Calculated properties

We ran rev-vdW-DF2 on the reaction CF* → C* + F* on Rh(111) and found that its TS C···F distance (bond cleavage) is 1.92 Å, its TS imaginary mode frequency with a frozen slab (absolute value) is 215 cm-1, its net adsorbate charge at the transition state from Bader analysis is -0.72 e and its ZPE correction to the forward barrier is -0.05 eV.
When the elementary step CHC(CF3)O* + * → CHC(CF2)O* + F* on Cu(111) is calculated with rev-vdW-DF2, the TS C···F distance (bond cleavage) is 2.05 Å, the TS imaginary mode frequency with a frozen slab (absolute value) is 257 cm-1, the net adsorbate charge at the transition state from Bader analysis is -1.26 e and the ZPE correction to the forward barrier is -0.07 eV.
We ran rev-vdW-DF2 on the TaN(10-11) surface reaction CH3F* → CH3* + F* (ε phase, N-terminated slab) (remark: a structure isn't fully relaxed) and found that its TS C···F distance (bond cleavage) is 1.88 Å, its TS imaginary mode frequency with a frozen slab (absolute value) is 342 cm-1, its net adsorbate charge at the transition state from Bader analysis is -0.35 e and its ZPE correction to the forward barrier is -0.11 eV.
When the reaction CH3F* → CH3* + F* on Si-terminated MnP-type RhSi(011) (axes b < a < c) is calculated with rev-vdW-DF2 (remark: a structure isn't fully relaxed), the TS C···F distance (bond cleavage) is 1.92 Å, the TS imaginary mode frequency with a frozen slab (absolute value) is 354 cm-1, the net adsorbate charge at the transition state from Bader analysis is -0.45 e and the ZPE correction to the forward barrier is -0.10 eV.
We ran rev-vdW-DF2 on the elementary step CF4* + * → CF3* + F* on Mo(110) and found that its TS C···F distance (bond cleavage) is 1.87 Å, its TS imaginary mode frequency with a frozen slab (absolute value) is 401 cm-1, its net adsorbate charge at the transition state from Bader analysis is -0.39 e and its ZPE correction to the forward barrier is -0.08 eV.
When dissociation of adsorbed CF2C(O)CC(CF3)O into CF3C(O)CC(CF)O* and F* on Al-terminated θ-CuAl2(001) is calculated with rev-vdW-DF2 (remark: the surface itself rearranges), the TS C···F distance (bond cleavage) is 1.64 Å, the TS imaginary mode frequency with a frozen slab (absolute value) is 115 cm-1, the net adsorbate charge at the transition state from Bader analysis is -4.08 e and the ZPE correction to the forward barrier is -0.04 eV.
We ran rev-vdW-DF2 on the reaction CF* → C* + F* on Ru(0001) and found that its TS C···F distance (bond cleavage) is 1.80 Å, its TS imaginary mode frequency with a frozen slab (absolute value) is 252 cm-1, its net adsorbate charge at the transition state from Bader analysis is -0.89 e and its ZPE correction to the forward barrier is -0.05 eV.
We ran rev-vdW-DF2 on the elementary step CF3* + * → CF2* + F* on Ir(111) and found that its TS C···F distance (bond cleavage) is 1.81 Å, its TS imaginary mode frequency with a frozen slab (absolute value) is 268 cm-1, its net adsorbate charge at the transition state from Bader analysis is -0.46 e and its ZPE correction to the forward barrier is -0.04 eV.